Within TASK on r2SCAN+rVV10 geometries, Os-substituted 2H-WS2 (P63/mmc, 4.17% of W replaced, N_Os = 7.7×10²⁰ cm⁻³) (layered bulk, q = 0 dopants in a periodic supercell, cell fixed at the host r2SCAN+rVV10 lattice, dopant site mm2, spin-orbit coupling not included) (remark: not checked against measurements) is found to have a shift of the fourth-lowest sublevel of the split conduction band minimum upon doping of 0.029 eV, a spectral-weight fraction of the fourth-lowest CBM-derived level of 20 %, a shift on doping of the fifth-lowest level into which the conduction band edge splits of 0.267 eV and a spectral weight of the fifth-lowest level into which the conduction band edge splits of 10 %.
Within PBEsol on HSE06 geometries, Os on Zr's site in monoclinic ZrO2 [P21/c] (charge -3, spin 1/2, about C1 symmetry, nucleus: Os with 4 O at 1.97 to 2.09 Å and 1 Zr at 2.64 Å, part of the defect and with the most spin) (remark: transition-metal guests' couplings missed their lab check; this charge is never the stable one; much of the isotropic part may be the PAW potential's error; the PAW potential made test molecules' isotropic parts too large; the orbital term is left out, and may be large; the isotropic part lacks core polarization) is found to have an isotropic hyperfine parameter a of ¹⁸⁹Os of -169 MHz.
a ZrSSe/SnS2 van der Waals bilayer in AbC AbC stacking, upper ZrSSe layer with S facing SnS2, Se facing vacuum and Zr in between (stacking order: bottom → top, anions: uppercase, in-plane lattices: strained to match) was studied in r2SCAN+rVV10 (remark: not checked against measurements), where its vertical separation between the closest atomic planes of neighboring layers equals 3.011 Å, its dipole potential step (upper vacuum relative to lower vacuum) equals -15.1 mV, its interlayer shear mode frequency in the rigid-layer approximation equals 18.4 1/cm, its layer-breathing mode (LBM) frequency for rigid layers equals 33.7 1/cm and its electron transfer between the layers (positive when the upper layer gains electrons) equals -1.29 ×10¹² cm⁻².
Within ωB97X-D3(BJ), gaseous Hf(NHSiH2NHSiH2(cyclo[C(CH3)CHCHCHCH]))(MeCp)(CH3)2 is found to have a net dipole moment of 1.34 D.
Within PBE0-D3(BJ)/SMD//B3LYP-D4, Ge–O bond scission in Ge(SiH3)3-OH, a molecular model of SiGe, via acidic hydrolysis with H3O⁺ in water (3 extra explicit H2O, [etchant] = 1 M, associative pathway) (remark: this method missed its lab check) is found to have an overall free-energy barrier ΔG‡ (25 °C, largest climb from the reactants or any earlier minimum) of 35.8 kJ/mol and a log₁₀(k_TST/s⁻¹) per bond (25 °C, [etchant] = 1 M) of 6.5.
Sb migration by the interstitial mechanism in IrSi [Pnma] (axes b < a < c) was studied in optB86b-vdW on r2SCAN geometries (remark: not checked against measurements), where its diffusion barrier along [010] equals 2.61 eV, its activation energy for migration in three dimensions equals 2.81 eV and its formation energy of the highest transition state for Sb migration, referenced to bulk Sb equals 5.46 eV.
Within LAK on r2SCAN geometries, an O atom (bonded to 3 Zn; 3.40 Å from the defect) at an O vacancy holding one H (charge +1; as H on metal; the missing O was bonded to 1 Ga and 3 Zn; nearest metals Ga at 1.9 Å, Zn at 2.0 Å, Zn at 2.5 Å, Zn at 2.6 Å and Zn at 3.5 Å) in amorphous Ga-Zn oxide (Ga:Zn = 1:2) (remark: such values missed their lab check; a learned potential made the glass) is found to have an electric quadrupole coupling constant C_Q of the O-17 nucleus of 2.65 MHz.
The etch step *Al + *NH2 + HBr(g) → *Al-Br + NH3(g) (HBr turning NH2 into NH3; once the site has reacted with 1 HBr) on OH/H-terminated AlN(10-10) (one OH per surface Al, one H per surface N) (in-plane cell area of 0.93 nm²) was studied in HSE06-D3(BJ)//r2SCAN+rVV10 (remark: not checked against measurements; the surface is metastable, as it has a lower form), where its ΔE_rxn with reactants and products at infinite separation equals 0.18 eV.